First-principles data

1. Sc3AlB2N6 (space group Cm): DFT (LDA) (remark: doubtful) direction-averaged hole mass mh (harmonic mean) 2.336 m₀
2. ZrSi5N8 (space group I-4): GLLB-SC (remark: doubtful) direction-averaged hole mass mh (harmonic mean) 2.429 m₀
3. cubic cesium antimonide, uniaxial strain ε = +2.4% along [110]: DFT-PBE direction-averaged hole mass mh (harmonic mean) 0.642 m₀
4. cubic NaTaO3 (space group Pm-3m), +1% biaxial strain in the (001) plane: DFT-PBEsol (remark: doubtful) direction-averaged hole mass mh (harmonic mean) 1.602 m₀
5. NaInS2 (space group I-42d): DFT-PBE direction-averaged hole mass mh (harmonic mean) 0.674 m₀
6. YSc2Al3N6 (space group C2/m): DFT-PBE direction-averaged hole mass mh (harmonic mean) 0.296 m₀
7. Ba2ScNbO6 (space group Pmm2), +2.4% biaxial strain in the (010) plane: DFT-r2SCAN (remark: doubtful) direction-averaged hole mass mh (harmonic mean) 1.760 m₀
8. GaAl2PAs2 (space group P3m1): DFT-r2SCAN direction-averaged hole mass mh (harmonic mean) 0.224 m₀
9. ordered CsCl0.5Br0.5 (space group P4mm): DFT-PBE (remark: doubtful) direction-averaged hole mass mh (harmonic mean) 1.935 m₀
10. ordered Mg0.6Zn0.4S (space group I4/mmm): DFT (LDA) (remark: doubtful) direction-averaged hole mass mh (harmonic mean) 0.497 m₀
11. Te2V2O9 (space group Fdd2), -1% biaxial strain in the (001) plane: DFT-PBE (remark: doubtful) direction-averaged hole mass mh (harmonic mean) 3.015 m₀
12. ZrSiC2 (space group P3m1): WC direction-averaged hole mass mh (harmonic mean) 1.149 m₀
13. SnSi5C6 (space group Cm), -1.2% biaxial strain in the (001) plane: GFN1-xTB (tight binding) direction-averaged hole mass mh (harmonic mean) 0.908 m₀, strain energy Es 3.827 meV atom⁻¹, ⟨σ∥⟩ (tension positive) -4.428 GPa
14. ordered NaCl0.8Br0.2 (space group I4/mmm): DFT-r2SCAN (remark: doubtful) direction-averaged hole mass mh (harmonic mean) 1.605 m₀
15. K3Cu3As2 (space group R-3m), +3% (0001) biaxial strain: GLLB-SC direction-averaged hole mass mh (harmonic mean) 0.941 m₀
16. InTeI (space group P21/c): r2SCAN+D3(BJ) direction-averaged hole mass mh (harmonic mean) 0.559 m₀
17. RbLaHf2S6 (space group P4/mmm): SCAN direction-averaged hole mass mh (harmonic mean) 0.688 m₀
18. Ti4PdPt3Sn4 (space group P-43m), [110]–[001] shear strain: +4.5%: DFT-PBEsol direction-averaged hole mass mh (harmonic mean) 0.773 m₀, strain energy Es 8.354 meV atom⁻¹, shearing stress (τ) 3.057 GPa
19. LuOBiS2 (space group P4/nmm), using the LaOBiS2 cell parameters: DFT-PBE direction-averaged hole mass mh (harmonic mean) 0.272 m₀
20. high-temperature clinoenstatite (magnesium metasilicate), +1% (010) biaxial strain: DFT-PBE (remark: doubtful) direction-averaged hole mass mh (harmonic mean) 2.829 m₀
21. KBe2BO3F2 (space group R32): DFT-PBEsol (remark: doubtful) direction-averaged hole mass mh (harmonic mean) 2.560 m₀
22. SnPtS2Se2, atomically thin sheet, in-plane uniaxial ε = +0.5%, ⊥ shortest lattice translation: GLLB-SC direction-averaged hole mass mh (harmonic mean) 0.447 m₀
23. Ba2HfPbO6 (space group P4/mmm): DFT-PBEsol (remark: doubtful) direction-averaged hole mass mh (harmonic mean) 0.820 m₀
24. rubidium hexafluorostannate (space group P-3), [0001]–[1-100] shear strain: +5.4%: DFT (LDA) (remark: doubtful) direction-averaged hole mass mh (harmonic mean) 6.021 m₀
25. SnSO5 (space group Pnma), using the TiSO5 cell parameters: DFT-PBE (remark: doubtful) direction-averaged hole mass mh (harmonic mean) 1.522 m₀
26. Ag2ClF (space group P4/mmm): DFT-PBE direction-averaged hole mass mh (harmonic mean) 0.684 m₀, G_VRH 5.88 GPa, VRH-averaged elastic modulus E 16.95 GPa, stiffness matrix element C11 51.02 GPa, stiffness matrix element C12 41.84 GPa
27. HfGeO4 (space group P-4m2): revPBE (remark: doubtful) direction-averaged hole mass mh (harmonic mean) 1.722 m₀
28. LaYAl2O6 (space group I-42m), at 1.5 GPa: DFT-PBE direction-averaged hole mass mh (harmonic mean) 1.060 m₀
29. HfZrTiO6 (space group Imm2): DFT-PBEsol (remark: doubtful) direction-averaged hole mass mh (harmonic mean) 0.662 m₀
30. Sr3Hf2TiO9 (space group P4/mmm): SCAN (remark: doubtful) direction-averaged hole mass mh (harmonic mean) 1.287 m₀
31. BaZrTi2O7 (space group Imma): DFT (LDA) direction-averaged hole mass mh (harmonic mean) 0.745 m₀
32. YAlGa6N8 (space group C2/m): DFT-r2SCAN direction-averaged hole mass mh (harmonic mean) 0.439 m₀